crystal, space group, method, result
trigonal HgSb₂O₆, "P3̄1m, No. 162", "an optimally tuned hybrid (PBE-based, with a spin-orbit correction)", min. direct gap minus Eg (optimally tuned hybrid DFT) 0.78 eV
(001) tetragonal Pd₇BiAs₂ surface, "I4/mmm, No. 139", "RPA, on RPBE's structures", RPA adsorption energy of OH 0.48 eV; O adsorption energy (RPA) 1.49 eV; RPA adsorption energy of O relative to that of OH 1.01 eV